Calculated properties

Q: What does PBEsol give for a 2D sheet of SnS2?
A: The mean distance to the closest neighbouring atom is 2.412 Å, the separation of the outermost nuclei along the surface normal is 3.077 Å, the length of lattice vector a is 3.715 Å and the mean Sn-site bond distance (CN = 4) is 2.412 Å.

Task: estimate the PBE result for CuBiCl4 [C2/m] (remark: doubtful: it includes the strain energy of another functional's geometry).
Answer: formation energy -0.73 eV/atom